First-principles data

We ran LC-ωPBE-D3(BJ)/SMD//B3LYP-D4 with no outer waters on the aqueous complexation reaction [Ga(H₂O)₆]3+ + C₂H₃N₃ = [Ga(C₂H₃N₃)(H₂O)₅]3+ + H₂O (ligand, in any protonation state: 1,2,3-triazole) (remark: the same calculation in ωB97M-V/SMD missed its lab check; the method's mean absolute error on like measurements is 8.8 log units) and found that its log10 of the binding constant at 25 °C is 2.5. We ran PBE0-D3(BJ)/SMD//B3LYP-D4 with no outer waters on the aqueous equilibrium [TiF4(H2O)2]⁻ + F⁻ ⇌ [TiF5(H2O)]²⁻ + H2O (remark: the same calculation in ωB97M-V/SMD missed its lab check; the method's mean absolute error on like measurements is 8.8 log units) and found that its log10 of the binding constant at 25 °C is 8.7.